First-principles data

We ran r²SCAN on MgBe4CdTe6 (space group P3, trigonal) and found that its mass density is 4.931 g/cm³, its mean nearest-neighbour distance is 2.508 Å, its lattice constant a is 7.250 Å, its unit cell dimension c is 6.941 Å, its average distance between Be and its 4 nearest neighbours is 2.498 Å and its average distance between Mg and its 4 nearest neighbours is 2.729 Å.